Pt5TiP [P4/mmm], neutral titanium-on-phosphorus antisite, 28-atom simulation cell, with respect to the elemental phases by r²SCAN+D3(BJ)-ATM => E_form -0.53 eV
CaPb2SnTe4 [P2/m], neutral Sn-on-Te antisite (next to 1 Ca, 3 Pb and 2 Sn), 32-atom cell, from the pure elements by MACE-MPA-0 (machine-learned potential) => E_form 1.73 eV
InRuZr6 [R-3], neutral indium self-interstitial, 32-atom simulation cell, with respect to the elemental phases by rMS-RPBEl (remark: doubtful: it includes the strain energy of another functional's geometry) => E_form 1.23 eV
BiInTi6 [Amm2], neutral vacancy on the titanium sublattice (site 4 of 4), 32-atom simulation cell, with respect to the elemental phases by DFT (r2SCAN) => E_form 1.29 eV
W2TiMoTe8 [Pmm2], neutral Te interstitial, 24-atom cell, from the pure elements by hybrid DFT (HSE06) (remark: doubtful: it includes the strain energy of another functional's geometry) => E_form 2.65 eV
SnGe11 [C222], neutral Ge vacancy (site 1 of 5), 24-atom cell, Sn-rich by DFT (LDA) (remark: doubtful: it includes the strain energy of another functional's geometry) => E_form 2.71 eV
Y3Pd12In [P4/mmm], neutral Y vacancy (site 1 of 2), 32-atom cell, from the pure elements by DFT (r2SCAN) => E_form 5.30 eV
YAsTe [P4/nmm], neutral vacancy on the tellurium sublattice, 48-atom simulation cell, with respect to the elemental phases by hybrid DFT (HSE06) (remark: doubtful: it includes the strain energy of another functional's geometry) => E_form 0.69 eV